HfZrO4 (Pc), F on O's site next to F on O's site, polar orthorhombic phase, Hf and Zr in alternate (001) planes, charge +1, spin 1/2, on the O site with 1 Hf and 2 Zr at a mean 2.11 Å and the O site with 2 Hf and 1 Zr at a mean 2.11 Å, about C1 symmetry, nucleus: Zr with 5 O at 2.13 to 2.22 Å and 2 F at 2.18 to 2.33 Å, with the most spin; r2SCAN on HSE06 geometries (remark: this charge is never the stable one); ∫(ρ↑ − ρ↓) dV over the atom's Voronoi cell: 0.469 electrons
AlIr (Pm-3m, No. 221), vacancy-mediated Sn diffusion, starting from an Sn_Ir–V_Ir pair, whose minimum-energy arrangement puts Sn on the Al sublattice; PBEsol on r2SCAN geometries (remark: the same calculation in r2SCAN missed its lab check; may not be converged with the cell's size); activation energy of diffusion at a fixed vacancy concentration: 3.92 eV
(110) surface of tungsten, initially bare, with 14.2 hydrogen atoms added per square nanometer, recoil ejection of WH from the surface, WH kicked as a unit along the outward surface normal, shared ligands included, bound by 10 W-W, 2 W-H and 2 H-W bonds, W 1.10 Å below the topmost atom, 0.85 nm² supercell, T = 0 K, one 11.74 eV recoil trajectory; r2SCAN molecular dynamics; ΔPE at 164.26 fs: 9.99 eV; ΔPE at 211.7 fs: 10.15 eV; ΔPE at 263.62 fs: 10.06 eV
hydroxylated monoclinic HfO2(-111), with 2.3 terminal OH, 2.3 bridging OH and 2.3 H2O per nm², one impact of a neutral 25 eV Ar atom, incident along the normal, on a line that passes 1.16 Å from H 0.2 Å above the top and 1.18 Å from O 0.3 Å below the top, slab at 0 K, at the moment of the greatest force on the projectile; r2SCAN+rVV10 on r2SCAN geometries (remark: not checked against measurements; one trajectory, not a mean); relative potential energy (reference: substrate at rest, projectile far from the surface): 16.20 eV
perovskite-type BaTiO3/BaZrO3 superlattice with (111) interfaces, 1 and 1 cation planes in turn, stress-free, space group Fm-3m, pseudocubic axes a ≤ b ≤ c, single domain at 0 K and fixed strain; DFT (PBEsol) (remark: the same calculation in r2SCAN+rVV10 missed its lab check); cross-plane relative permittivity εr between applied fields of ±1 MV/cm: 112; dielectric polarisation induced along the layer normal by a 1 MV cm⁻¹ field: 9.86 μC/cm2; volumetric energy density on charging to 1 MV cm⁻¹ perpendicular to the layer planes: 4.70 J/cm³
a-InGaZnO (In:Ga:Zn = 1:1:4), O atom (bonded to 1 In, 1 Ga and 1 Zn; 3.22 Å from the defect) at an O vacancy (charge 0; the missing O was bonded to 1 In and 3 Zn; nearest metals Zn at 1.5 Å, Zn at 1.6 Å, Zn at 1.6 Å, In at 2.4 Å and Zn at 3.6 Å); HSE06 on r2SCAN geometries (remark: such values missed their lab check; a learned potential made the glass); ¹⁷O quadrupole coupling C_Q (eQV_zz/h): 3.70 MHz
amorphous Ga-Zn oxide (Ga:Zn = 2:1), O atom (bonded to 2 Ga at 1.79 to 1.82 Å), defect-free, quenched sample 4; HSE06 on r2SCAN geometries (remark: such values missed their lab check; a learned potential made the glass); ¹⁷O quadrupole coupling C_Q (eQV_zz/h): 5.53 MHz
MgO (Fm-3m), Zn migration by the interstitial mechanism, path: the lowest for long-range travel, charge 0; DFT (PBEsol) (remark: not checked against measurements); migration energy: 0.87 eV; activation volume for migration (positive when the barrier increases with pressure): 3.0 Å^3; minimum ∂Em/∂ε_biax over orientations, (001) plane, tensile strain positive: -53 meV/%; strain derivative of the migration barrier for biaxial strain in the (001) plane (tensile positive), maximum over orientations: -16 meV/%; min. dE_m/dε over orientations (uniaxial stress ∥ [110], tensile ε > 0): -96 meV/%; largest (most positive) strain coefficient of the migration energy among orientations, under uniaxial tension along [110]: 46 meV/%
GaAs(110) with one OH on each top Ga and one H on each top As, etch step *Ga + *AsH + HCl(g) + H2O(g) → *Ga-Cl + *AsH-H + H2O(g) (HCl splitting its H-Cl bond over Ga and AsH, with H2O as the proton's relay), simulation cell with a 1.35 nm² cross-section parallel to the surface; HSE06-D3(BJ)//r2SCAN+rVV10 (remark: not checked against measurements; other bonds change too; the surface is metastable, as it has a lower form); reaction energy from the separated reactants to the separated products, at the best site found: -0.11 eV
non-crystalline Ga-Zn oxide of metal composition Ga:Zn = 1:2, mean spectrum of 56 random O atoms, 1 eV-broadened spectrum of the pristine material, energy-calibrated to the exp. ZnO peak; LAK with a full core hole on r2SCAN geometries (remark: such values missed their lab check; a learned potential made the glass); rising-edge energy at 0.25 Mb in the O K-edge absorption spectrum: 532.29 eV; center of gravity of the O K-edge absorption from 528 to 548 eV: 538.61 eV; photon energy at the only peak of the oxygen K-edge X-ray absorption spectrum: 534.7 eV
Zn adatom on Ag(100); transition-state theory on PBEsol with r2SCAN+rVV10's prefactor (remark: the same calculation in r2SCAN+rVV10 missed its lab check on barriers); k_hop per path along the easiest direction (T = 25 °C): 600000 s⁻¹; k_hop per path along the easiest direction (T = 100 °C): 1.4e+07 s⁻¹; k_hop per path along the easiest direction (T = 250 °C): 5.4e+08 s⁻¹; k_hop per path along the easiest direction (T = 400 °C): 4e+09 s⁻¹
non-crystalline In-Zn oxide of metal composition In:Zn = 5:1, In atom (neighbours O at 2.07, 2.14, 2.16 and 2.33 Å; H at 1.81 Å; nearest metal Zn at 3.30 Å; 1.81 Å from the defect) at an O vacancy holding two H (charge +2; as one H on metal and a hydroxyl; the missing O was bonded to 3 In; nearest metals In at 1.9 Å, In at 2.2 Å, In at 2.7 Å, In at 3.1 Å and In at 3.3 Å); LAK on r2SCAN geometries (remark: such values missed their lab check, which had only other elements; a learned potential made the glass); nuclear quadrupole interaction constant C_Q(¹¹⁵In): 153 MHz; quadrupole asymmetry parameter η: 0.19
amorphous In-Ga-Zn oxide (In:Ga:Zn = 2:1:2), Zn atom (bonded to 3 O and 2 H; to 4 O without the defect; 1.66 Å from the defect) at an O vacancy holding two H (charge 0; as two H on metals; the missing O was bonded to 2 In and 1 Zn; nearest metals Zn at 2.0 Å, In at 2.1 Å, Zn at 2.9 Å, In at 3.1 Å and Zn at 3.4 Å); HSE06 on r2SCAN geometries (remark: such values missed their lab check; a learned potential made the glass; includes a lasting rearrangement of the glass); ⁶⁷Zn NMR quadrupolar coupling parameter C_Q: 15.5 MHz
a-InGaZnO (In:Ga:Zn = 3:2:1), Ga atom (bonded to 4 O; 2.65 Å from the defect) at an O vacancy (charge +2; the missing O was bonded to 1 In, 2 Ga and 1 Zn; nearest metals In at 2.3 Å, Zn at 2.4 Å, Ga at 2.6 Å, Ga at 2.7 Å and Ga at 3.1 Å); DFT (r2SCAN) (remark: not checked against measurements; a learned potential made the glass; without the cell's charged background, about 0.2 eV higher per unit of positive charge; with the core hole its sign may differ); initial-state Ga 1s core-level shift (CLS) from the mean Ga binding energy in the defect-free film: 0.32 eV; initial-state Ga 1s core-level shift (CLS) from the same atom's binding energy in the pristine structure: 0.27 eV
beta-trisilicon tetranitride, C_Si–V_N pair, 3-fold Si-coordinated N site, mean distance 1.73 Å, total magnetic moment 1 μB for q = +2 and 0 μB for q = +1; DFT (r2SCAN) (remark: one charge is never the lowest (negative U); one charge would lose its carrier to a band; from an extrapolated curve; such values missed their lab check); lattice relaxation energy in charge state +2, starting from the relaxed structure of charge state +1: 1.30 eV; Huang–Rhys factor for lattice relaxation after the charge-state change +1 → +2, evaluated in charge state +2: 34
TiBr4(a) → TiBr3(a) + Br(a) on Al-terminated Al3Ti(110) predosed to a coverage of 17.1 H atoms/nm², 1.4 nm² of surface per periodic cell; rev-vdW-DF2 (remark: this method missed its lab check on clean surfaces' barriers; the layer rearranges into a higher form than its reference, and a lower one may exist; the search may have missed a lower arrangement of the layer; it binds differently on the clean surface; the clean surface's value is doubtful); ΔEa,app (covered − clean), with gas-phase reference states: 1.30 eV
amorphous In-Ga-Zn oxide (In:Ga:Zn = 3:1:1), Zn atom (bonded to 3 O at 1.88 to 1.94 Å), defect-free, quenched sample 5; DFT (r2SCAN) (remark: such values missed their lab check; a learned potential made the glass); ⁶⁷Zn NMR quadrupolar coupling parameter C_Q: 48.4 MHz; quadrupole asymmetry parameter η: 0.44
non-crystalline Ga-Zn oxide of metal composition Ga:Zn = 1:5, O atom (bonded to 4 Zn at 1.94 to 1.96 Å), quenched, defect-free, sample ID 6; HSE06 on r2SCAN geometries (remark: such values missed their lab check; a learned potential made the glass); ¹⁷O quadrupole coupling C_Q (eQV_zz/h): -1.73 MHz
non-defective Hf–O bond near the amorphous HfO2/1L-WSe2 interface, 2.4 Å into the amorphous HfO2 from interface 1, total charge 0, reaction: Hf-O + HF → Hf-F + H-O; HISS + transition-state theory with a kT/h prefactor (remark: one path at one site in one model; not checked against measurements); order of magnitude, log10(k/s⁻¹), of the forward rate with zero-point vibrational energy correction at 125 °C: -0.3; order of magnitude, log10(k/s⁻¹), of the forward rate with zero-point vibrational energy correction at 400 °C: 5.3; log10(k_rev/s⁻¹) with zero-point energy correction at 125 °C: -3.8; log10(k_rev/s⁻¹) with zero-point energy correction at 400 °C: 3.3
solid C3H6NSb (SMILES [CH3][Sb]([CH3])[C]#N), molecular crystal, space group C2/c, 4 formula units per primitive cell; rev-vdW-DF2 (remark: this method missed its lab check on differences between like compounds; melting and decomposition are ignored; this functional's sublimation energies depend on the pseudopotentials); log₁₀[p_vap(25 °C)/Pa]: 0.0; log₁₀[p_vap(75 °C)/Pa]: 2.1; log₁₀[p_vap(125 °C)/Pa]: 3.7; temperature for a sublimation pressure of 1 Torr: 349 K
a-InGaZnO (In:Ga:Zn = 1:4:1), Ga atom (with a share of the trapped electrons; neighbours O at 1.79, 1.99 and 2.15 Å; nearest metal In at 2.63 Å; 1.9 Å from the defect) at an O vacancy holding one H (charge -1; as H on metal; the missing O was bonded to 1 In and 2 Ga; nearest metals In at 1.7 Å, Ga at 1.9 Å, Ga at 1.9 Å, Ga at 3.2 Å and Ga at 3.6 Å); DFT (r2SCAN) (remark: such values missed their lab check; a learned potential made the glass; metals trap two of the electrons, and in HSE06 such forms are almost never as stable as charge +1); ⁷¹Ga quadrupolar coupling constant C_Q: -44.1 MHz; quadrupole asymmetry parameter η: 0.44
(2×1)-reconstructed Ge(100) surface with each dimer capped by one OH and one H and all OH on the same side of the row, band of the Ge-O stretch of OH bonded to Ge (3 modes per cell) at the reacting site before the step O-H* + Hf(NEtMe)4 → O-Hf(NEtMe)3* + HNEtMe, cell covering 1.3 square nanometres; DFT (PBEsol) (remark: not checked against measurements; rough, from few k-points); infrared intensity per cell, sum of the two in-plane polarizations: 110 km/mol
V_O–2H complex near the a-SiO2/β-Ga2O3(-201) interface, 1.0 Å on the β-Ga2O3 side of interface 1; hybrid DFT (HSE06) (remark: one site in one model; the passivant doesn't stay bonded at the defect); net spin polarization N↑ − N↓ in charge state +4: 0.00 μ_B
amorphous HfOF2 model, reaction HfH* + F* + SiH4(g) → HfH2* + SiH3F(g) at a top Hf atom (originally bonded to 6 F), simulation cell with a 1.39 nm² cross-section parallel to the surface; ωB97M-V//r2SCAN+rVV10 (remark: not checked against measurements; one site of one small amorphous model); reaction energy of the ligand's uptake: 0.93 eV